Calculated properties

PBE0 gives HfMo2O8 in P4/nnc an E_form of -2.37 eV atom⁻¹.

HSE06 gives BaMg3SiN4 in I41/a a calculated minimum vertical gap between the valence and conduction bands of 3.72 eV. As measured, BaMg3SiN4 (P-1) has a band gap of 4.0 eV (approximate).